Simulation summary

Y2Ag2GeSi [P-6m2, #187]; r2SCAN; CIE L* 78; CIELAB a* (+ red, − green) 2; b* coordinate in CIELAB colour space 14; CIELAB chroma 14
Mg2RhPt [Fm-3m, #225]; r2SCAN; CIE L* 84; CIELAB a* (+ red, − green) -3; b* coordinate in CIELAB colour space 10; CIELAB chroma 11